- geikielite (magnesium titanate) (space group R-3): PBE0 calculated electronic band gap 6.01 eV [observed: band gap = 3.7 eV (geikielite)]
- TaWMo (space group I4mm), (100) surface, 6.4 Å film: DFT-PBEsol surface formation energy 3.89 J/m²
- Sr-Bi compound Sr2Bi (space group I4/mmm), (100) slab, 5.0 Å thick layer: DFT-PBEsol calculated lowest direct band-gap energy E_dir 0.364 eV
- SnGe2S3Se3 (space group P31m): PBE+D3(BJ) theoretical density 5.003 g/cm^3, mean nearest-neighbour (NN) spacing 2.509 Å, unit cell dimension a 6.222 Å, c-axis length 5.910 Å, avg. distance from Ge to its 6 NNs 2.509 Å, avg. distance from Sn to its 6 NNs 2.632 Å